Calculated properties

We ran r²SCAN+rVV10 on a C atom (bonded to 2 H, N and C; one of 2 alike) of intact adsorbed SiH3(NEt2) on uncovered (110) face of molybdenum (coverage 0.89 per nm²) (remark: at best metastable, as a reacted form is lower) and found that its C-H bond length (min) is 1.09 Å, its maximum bond distance r_max(C–H) is 1.10 Å, its bond length d(C-N) is 1.49 Å, its bonded C–C distance is 1.52 Å and its Δz above the uppermost heavy atom of the adsorbate-free surface is 3.1 Å.
We ran ωB97X-D3(BJ) on the product complex for the gas-phase ligand-exchange reaction Nb(CH₃)₃Cl₂ + Zn(C₂H₅)₂ → Nb(C₂H₅)(CH₃)₃Cl + Zn(C₂H₅)Cl (singlet) and found that its Mayer bond index of the additional Cl–Zn bond joining the two reactants is 0.50 and its net Hirshfeld charge on the first reactant moiety is -0.14 e.
We ran DD-PBE0 on HSE06 geometries on the Mg–Be complex (Mg(Ga)–Be(Ga)) in monoclinic Ga₂O₃ (charge -1, spin 1/2, on the Ga site with 4 O at a mean 1.84 Å and the Ga site with 6 O at a mean 2.00 Å, about C1 symmetry, nucleus: Ga with 4 O at 1.81 to 1.91 Å, 1.91 Å from the atom with the most spin) and found that its ⁶⁹Ga quadrupolar coupling constant CQ is 29.2 MHz and its net spin within the atom's Voronoi cell is -0.007 electrons.
When C_Al in NiAl(100) (Al-terminated, top-plane site) (C relaxes off the site) is calculated with rev-vdW-DF2 (remark: this method missed its lab check on pure metals; reference state: a host atom moved far off its site; reference state: metastable, as a structure with a displaced host atom lies lower), the segregation energy relative to the equivalent site 5.7 Å below the surface (negative if this site is favored) is -2.46 eV.
We ran r²SCAN+rVV10 on polar orthorhombic (Pca21) Hf0.75Zr0.25O2 with Ba on 6.25% of the cation sites and compensating vacancies on 3.12% of the O sites (stress-free, one quasi-random Hf23Zr7Ba2O62 cell) and found that its average transverse effective charge Z*T of Ba is 2.85 e, its average transverse effective charge Z*T of Hf is 5.19 e, its average transverse effective charge Z*T of Zr is 5.23 e and its average transverse effective charge Z*T of O is -2.61 e.
We ran PBEsol on HSE06 geometries on the Te–In complex (Te(Si)–In(Si)) in diamond cubic Si in Fd-3m (charge 0, spin 1/2, about C3v symmetry, nucleus: Si with 4 Si at 2.35 to 2.36 Å, 5.75 Å from the atom with the most spin, mean of 3 alike) (remark: the cell is far too small for this state; the isotropic part lacks core polarization) and found that its isotropic hyperfine constant a(²⁹Si) is -24.1 MHz and its anisotropic HF interaction constant b for ²⁹Si (defined by A∥ = a + 2b) is -0.19 MHz.
When the aqueous reaction NH2OH + SiH2(OH)(SbH2) → SiH2(OH)(ONH2) + SbH3 (undissociated molecules at 1 mol/L in pure water, no explicit solvent) is calculated with ωB97M-V/SMD//B3LYP-D4 (remark: checked against only a few measurements), the change in Gibbs energy on reaction at 25 °C is -74.7 kJ/mol and the reaction electronic energy is -69.3 kJ/mol.
We ran PBEsol on r²SCAN geometries on dissolved Sb in cubic NiSi₂ in Fm-3m (rich limits set by the pure elements or spontaneous vacancies, ignoring other compounds) (remark: the same calculation in r2SCAN missed its lab check; this route is in doubt) and found that its equilibrium activation energy for diffusion by the Si vacancy mechanism, relative to its most stable site (Ni-rich limit) is 0.74 eV and its Q (V_Si mechanism, equilibrium, Si-rich, from the most stable site) is 1.41 eV.
When breakdown of CH₃NH already adsorbed on platinum (111) into CH₃* and NH* is calculated with rev-vdW-DF2 (remark: not checked against measurements), the energy change of the surface reaction, each species adsorbed on its own is -0.23 eV.
When an O atom (neighbours Ga at 1.85 Å (which has 4 O), Ga at 1.93 Å (5 O), Ga at 1.98 Å (5 O)) in amorphous oxide of Ga and Zn in the atomic ratio 5:1 (defect-free, quenched sample 1, 1 eV broadening, energy scale calibrated to ZnO's measured peak) is calculated with LAK with a full core hole on r²SCAN geometries (remark: such values missed their lab check; a learned potential made the glass), the O K-edge absorption onset at a cross section of 0.25 Mb is 532.56 eV, the O K-edge XAS centroid (528–548 eV) is 539.05 eV, the photon energy of the 1st of 5 absorption maxima at the oxygen K edge is 534.9 eV, the O K-edge NEXAFS peak energy (2nd peak out of 5) is 537.4 eV, the O K-edge absorption peak energy (3rd of 5 peaks) is 541.0 eV and the E_peak (O K-edge XAS, peak 4 of 5) is 543.8 eV.
We ran r²SCAN (VASP) on interstitial He at the triple Shockley stacking fault (5,3) on (0001) in hexagonal SiC in P6₃mc (4H polytype, Zhdanov numbers counted towards the Si face, charge 0) (remark: not checked against measurements) and found that its E_seg to the most favorable site near the fault center (negative = binding) is -0.004 eV.
When a near-interface V_Ge at pseudomorphic Ge on the (001) face of Si (3.6 Å into the Ge from interface 1, at a site bonded to 4 Ge) is calculated with TASK (remark: one site in one model; one charge is only metastable; the same calculation in HSE06 missed its lab check), the thermodynamic charge-state transition energy (0/-1) from the top of the germanium valence band is -0.03 eV.
When lateral Pt diffusion within the coincidence-lattice interface of Ir(111) on Ti-terminated TiN(111) (matched at 16:13 surface cells, rotated by 13.9°, TiN strained by 0.8% and 0.8%) is calculated with r²SCAN (remark: this method missed its lab check; an idealized interface; metastable, as the host can rebuild around the defect), the energy of the Pt–vacancy complex on Ir sites above the most stable Pt configuration there is 1.21 eV.
We ran PBEsol on HSE06 geometries on the N–Al complex (N(O)–Al(Zr)) in baddeleyite (ZrO₂) (charge -1, spin 1/2, on the O site with 3 Zr at a mean 2.09 Å, about C1 symmetry, nucleus: O with 3 Zr at 2.05 to 2.16 Å, 2.82 Å from the atom with the most spin) (remark: this charge is never the stable one) and found that its ¹⁷O hyperfine coupling (Axx + Ayy + Azz)/3 is -9.46 MHz, its electron–nuclear dipolar coupling constant T for ¹⁷O (A∥ = A_iso + 2T) is -6.49 MHz, its electric quadrupole interaction constant eQV_zz/h of O-17 is 0.62 MHz and its net spin within the atom's Voronoi cell is 0.042 electrons.
We ran r²SCAN on the Si–N complex (Si(Hf)–N(O)) in ordered Hf₀.₅Zr₀.₅O₂ in Pc (polar orthorhombic phase, Hf and Zr in alternate (001) planes, charge +3, at a 3-fold site of O, C1 symmetry, atom: the defect's Si, with 4 O and 1 N as neighbours) and found that its largest wavenumber from the one-atom partial Hessian (rest of the lattice frozen) is 631 cm⁻¹, its second-highest vibrational wavenumber from the single-atom partial Hessian (all other atoms frozen) is 550 cm⁻¹ and its lowest principal Einstein frequency of the atom with the rest of the lattice held fixed is 467 cm⁻¹.
We ran HSE06 on r²SCAN geometries on an In atom (bonded to 6 O at 2.15 to 2.27 Å) in a-In–Ga–Zn–O with cation ratio In:Ga:Zn = 2:3:1 (defect-free, quenched sample 5) (remark: such values missed their lab check, which had only other elements; a learned potential made the glass) and found that its ¹¹⁵In quadrupole coupling C_Q (eQV_zz/h) is -143 MHz.
We ran HSE on N replacing O near the interface of an amorphous HfO₂ layer on amorphous In₂O₃ (2.3 Å into the amorphous In2O3 from interface 1) (remark: one site in one model; a metastable level; the glass itself may hold the carrier; includes a wider rearrangement of the stack; its depth differs with its charge; this method missed its lab check) and found that its +6/+5 trap level above the valence band edge of amorphous In₂O₃ is 0.95 eV.
When the band of the symmetric Si-Cl stretch of Cl bonded to Si (mixed with the skeletal bend at Si bonded to C, two Cl and N; one mode per cell) at the reacting site after the step N-H* + Si(nPr)Cl3 → N-Si(nPr)Cl2* + HCl on β-Si3N4(0001) with 6.0 NH2 and 6.0 NH per nm² (1.5 nm² cell) is calculated with GGA-PBEsol (remark: not checked against measurements; the product may have lower forms; less sure, as it couples to atoms that were held; rough, from few k-points), the per-cell infrared absorption intensity summed over x and y in the surface plane is 43 km/mol.
When an O atom (bonded to 2 In, 1 Ga and 1 Zn; 3.04 Å from the defect) at an O vacancy holding two H (charge 0; as one H on metal and a hydroxyl; the missing O was bonded to 2 In and 1 Ga; nearest metals Ga at 1.9 Å, In at 2.3 Å, In at 2.5 Å, Zn at 3.2 Å and Zn at 3.8 Å) in a-In–Ga–Zn–O with cation ratio In:Ga:Zn = 5:1:6 is calculated with r²SCAN (remark: such values missed their lab check; a learned potential made the glass; it may ionize in a larger cell), the ¹⁷O quadrupole coupling constant (C_Q) is 2.55 MHz and the asymmetry parameter η of the electric field gradient tensor is 0.53.
When a bilayer of GaSe-type Ga2SeTe (Te-Ga-Ga-Se from the bottom) on GaSe-type Ga2SeTe (Se-Ga-Ga-Te from the bottom) with its upper layer shifted 7/12 of the cell's long diagonal from AbbA AccA stacking (sites lettered from the bottom, anions in capitals, AbbA BaaB is at 1/3) is calculated with r²SCAN+rVV10 (remark: not checked against measurements), the ΔE relative to AbbA BaaB stacking is 16.88 meV per unit cell and the vdW gap d_vdW (atomic plane to atomic plane) is 3.689 Å.
When an O atom (bonded to 2 In, 1 Ga and 1 Zn; 3.44 Å from the defect) at an O vacancy with one H 3.4 Å away (charge -1; as H on metal; the missing O was bonded to 3 In and 1 Ga; the metals nearest to the vacant site are Ga at 1.5 Å, Zn at 1.9 Å, Ga at 2.2 Å, Zn at 3.2 Å and Ga at 3.3 Å) in InGaZnO₄ with an amorphous structure is calculated with HSE06 on r²SCAN geometries (remark: such values missed their lab check; a learned potential made the glass; metals trap two of the electrons, and in HSE06 such forms are almost never as stable as charge +1), the ¹⁷O quadrupole coupling constant (C_Q) is 2.12 MHz.
When the reaction O-P(NMe2)2* + H2O → O-P(NMe2)(OH)* + HNMe2 (co-reactant's ligand exchange; following O-H* + P(NMe2)3 → O-P(NMe2)2* + HNMe2; the grafted P is bonded to one O of the surface) on α-cristobalite SiO2(101) with 4.9 single silanols per nm² (1.63 nm² cell) is calculated with transition-state theory on HSE06-D3(BJ)//r²SCAN+rVV10 with a CCSD(T) cluster correction (remark: r2SCAN+rVV10 missed its lab check on barriers; a higher saddle may lie on the way; a lower path may exist), the log10 of the rate constant (s⁻¹) for reaction from the adsorbed state at 300 °C is -3.1 and the log10 of the rate constant (s⁻¹) for reaction from the adsorbed state at 400 °C is -0.6.
When the gas-phase dissociative electron attachment e⁻ + Y(OH)(OiPr)2 → Y(OiPr)2⁻ + OH is calculated with PBE0-D3(BJ)//ωB97X-D3(BJ) (remark: not checked against measurements), the 0 K thermochemical limit for the reaction is 4.33 eV.
When substitutional In in hexagonal Zr in P6₃/mmc is calculated with PBEsol on r²SCAN geometries (remark: not checked against measurements), the dissolution energy of In, referenced to bulk In is -0.82 eV.